The Al_Si–O_N complex in disilicon dinitride oxide [Cmc2_1] (in its lowest form at each charge) was studied in r2SCAN (remark: not checked against measurements), where its relaxation volume in charge state 0 equals 3.1 Å³, its biaxial strain coefficient of the formation energy, (001) plane, tensile strain positive, charge state q = 0 equals -54 meV/% and its dE_f/dε (uniaxial stress ∥ [100], tensile ε > 0, q = 0) equals -39 meV/%.